Simulation summary

[r2SCAN] HfO2 (Pca21), N on O's site next to Sc on Hf's site, in its lowest form at each charge (remark: the supercell may bias an open shell's anisotropy; not checked against measurements): change in formation energy per unit tensile biaxial strain in the (001) plane for charge state +1 with the Fermi level at the valence band maximum = -25 meV/%, strain coefficient of the formation energy for uniaxial stress along [100], tension positive, charge state q = +1, EF = VBM = 28 meV/%
[HSE06] α-Al2O3 (R-3c, no. 167), Al vacancy complexed with a Cl dopant on an O site, in its lowest form at each charge (remark: the supercell may bias an open shell's anisotropy; not checked against measurements): change in formation energy per unit tensile biaxial strain in the (001) plane for charge state -1 with the Fermi level at the valence band maximum = -275 meV/%, dE_f/dε for uniaxial stress ∥ [100] (ε > 0 in tension, q = -1, EF = E_VBM, min. over orientations) = -158 meV/%, max. dE_f/dε over orientations (uniaxial stress ∥ [100], tensile ε > 0, q = -1, EF = E_VBM) = -33 meV/%